Simulation summary

When Cu₂Si₂U in I4/mmm, No. 139 is calculated with optB88-vdW, the reflectance at 589 nm is 49.14 %, the refractive index at 589 nm is 3.789, the extinction coefficient at 589 nm is 2.621, the refractive index at 193 nm is 1.891 and the extinction coefficient at 193 nm is 2.572. We ran PBEsol on LaOTe in Cmce, No. 64 and found that its reflectance at 589 nm is 38.16 %, its refractive index at 193 nm is 1.905 and its extinction coefficient at 193 nm is 1.752. We ran r2SCAN on O₂Pt in Pa-3, No. 205 and found that its reflectance at 589 nm is 31.02 %, its refractive index at 589 nm is 3.340 and its refractive index at 193 nm is 1.427. We ran HSE12s on HfPtS3Te in P3m1 (+4.5% uniaxial strain along [0001], other dimensions held) (remark: doubtful: the result may have an error that comes from the set-up or the analysis) and found that its reflectance at 589 nm is 43.61 %, its refractive index at 589 nm is 4.373 and its extinction coefficient at 589 nm is 1.466.